We ran r²SCAN on Zn2Ga10Sn in Fmmm and found that its width of hyperbolic range is 0.00 eV and its mean interband ε2 from 800 to 2500 nm is 127.

When AgIn3Sn2 in Cmmm is calculated with r²SCAN, the width of hyperbolic range is 0.00 eV and the mean interband ε2 from 800 to 2500 nm is 79.